Simulation summary

formula  symmetry  method  dh [pC/N]  lowest principal piezoelectric d coefficient (E ∥ polar axis) [pC/N]  largest shear component of the piezoelectric tensor dij [pC/N]  k²_max (thickness-shear mode) [%]
TiNa2Si4O11  I4, tetragonal  r2SCAN  3.8  -0.4  3.9  1.1